Computed values

crystal  space group  method  result
NbZr6N8  P4332  r²SCAN  cell volume per atom 12 Å^3/atom
Si2BP  I-42d  HSE  theoretical smallest direct gap 0.95 eV